DFT results

transition-state theory on optB88-vdW//r2SCAN+rVV10 gives the reaction Hf(OiPr)4 → Hf(OiPr)3* + OiPr* (Hf(OiPr)4 = tetraisopropoxohafnium) on amorphous HfO2 with 6.7 OH per nm² (2.39 nm² cell, gas at 10 Pa) (remark: r2SCAN+rVV10 missed its lab check on sticking probabilities; one patch of a glass that a learned potential made; other bonds change too; the saddle may be that of another motion; with estimated vibrations) a log10 of the rate constant of the reaction from the adsorbed state in s⁻¹ (250 °C) of -2.0.